| Crystal | Symmetry | System | Method | Surface formation energy [J/m2] |
|---|---|---|---|---|
| akimotoite (MgSiO3) | R-3 | (10-11) surface, film thickness 7.8 Å | LDA | 2.04 |